Calculated properties

formula & symmetry & system & theory & remark & result \\
\hline
scandium lead tantalum oxide (ScPb$_2$TaO$_6$) & Amm2 & (001) biaxial strain, ε = -1% & rev-vdW-DF2 & - & calculated direct gap E$_g$,dir 2.918 eV \\
TiSi$_4$C$_5$ & R3m & under biaxial strain of +2% in the (0001) plane, other dimensions fixed & DFT (PBEsol) & - & conduction-band effective mass 0.89 m0 \\
NiTiGeSi & Pm & +3% strain applied along the [100] axis & DFT (PBEsol) & - & density of electronic states g(E) within roughly 0.2 eV on either side of the Fermi level 0.573 states/eV per atom; strain-induced change in total energy 6.041 meV atom⁻¹; longitudinal stress in uniaxial tension (+) or compression (−) 4.895 GPa \\
C$_2$Si$_3$O$_{10}$ & C2 & - & r2SCAN meta-GGA & - & ⟨d⟩ from the C site to its 4 NNs 1.390 Å \\
Ni3Si & Pm-3m & - & LAK & doubtful & density of electronic states g(E) within roughly 0.2 eV on either side of the Fermi level 0.522 states/eV per atom \\
zinc bismuth bromide (Zn$_2$BiBr) & R3m & - & HSEsol & - & calculated E$_g$ 0.00 eV \\
barium manganese niobium oxide (Ba$_2$MnNbO$_6$) & I4/mmm & - & PBE+U & - & total magnetic moment per atom 0.00 μ_B/atom \\
copper gallium chromium selenide (CuGaCr$_2$Se$_6$) & R3 & - & DFT (PBE) & - & density of electronic states g(E) within roughly 0.2 eV on either side of the Fermi level 0.339 states/eV per atom; spin polarisation near the Fermi level 55.01 %; largest local spin magnetic moment μ$_{spin}$ 2.553 μB \\